{"formula": "F_O in low-density a-InGaZnO4 (4.75 g/cm³)", "case": "charge +1, as a fluoride ion, with F bonded to Ga at 1.91 Å, Zn at 2.26 Å", "xc": "r²SCAN", "remark": "a learned potential made the glass", "highest harmonic vibrational frequency of the defect atoms (host fixed) [cm⁻¹]": 365, "net atomic charge of that F from Bader analysis [e]": -0.81}